{"formula": "C3H6S", "sg": "P21/c", "case": "at a pressure of 3 GPa", "xc": "rVV10", "remark": "doubtful", "electron effective mass [electron masses]": 3.14}
{"formula": "CdSnP2 chalcopyrite", "case": "+1.8% shear, axes [110] and [001]", "experiment": "unstrained CdSnP2 (I-42d): electron mass = 0.035 m_e (density-of-states)", "xc": "PBEsol", "electron effective mass [electron masses]": 0.04}
{"formula": "GeH2Br2", "sg": "C2/c", "xc": "LDA", "electron effective mass [electron masses]": 0.43}
{"formula": "C5H8Se3", "sg": "C2/c", "xc": "r2SCAN+D3(BJ)", "electron effective mass [electron masses]": 2.55}
{"formula": "C31H19N3", "sg": "Cc", "case": "at 1.5 GPa", "xc": "HSE06+D3(BJ)", "electron effective mass [electron masses]": 4.49}
{"formula": "C7H16F3NO3S", "sg": "P-1", "case": "at a pressure of 1 GPa", "xc": "r2SCAN+rVV10", "remark": "doubtful: the cell isn't fully relaxed", "electron effective mass [electron masses]": 1.10}
{"formula": "C7H4Br2Se", "sg": "P21/m", "xc": "r2SCAN+rVV10", "electron effective mass [electron masses]": 1.32}
{"formula": "LiAgB2S4", "sg": "I-4", "xc": "r²SCAN", "electron effective mass [electron masses]": 0.44}
{"formula": "H6VO3F3", "sg": "R3m", "case": "at 1.5 GPa", "xc": "PBEsol", "remark": "doubtful: the gap is so narrow that the bands may be inverted", "electron effective mass [electron masses]": 7.17}
{"formula": "Pb3SeO6", "sg": "R-3", "case": "on the lattice of Ba3SeO6", "xc": "HSE06", "electron effective mass [electron masses]": 0.49}
{"formula": "InSiTe3", "case": "ultrathin sheet, in-plane εxx = εyy = +1.5%", "xc": "HSE06", "electron effective mass [electron masses]": 0.34}
{"formula": "Y3NbO7", "sg": "Cmcm", "xc": "r2SCAN+D3(BJ)", "remark": "doubtful", "electron effective mass [electron masses]": 2.00}